## amorphous In-Ga mixed oxide with a molar In-to-Ga ratio of 2:1, In atom (bonded to 5 O and 1 H; to 5 O without the defect; 1.88 Å from the defect) at an O vacancy holding two H (charge 0; as two H on metals; the missing O was bonded to 1 In and 2 Ga; nearest metals Ga at 2.0 Å, Ga at 2.1 Å, In at 2.4 Å, In at 2.9 Å and Ga at 3.6 Å)
HSE06 on r²SCAN geometries results
remark: such values missed their lab check, which had only other elements; a learned potential made the glass; the sign means little, as η is near 1
C_Q (e²qQ/h) of ¹¹⁵In: 206 MHz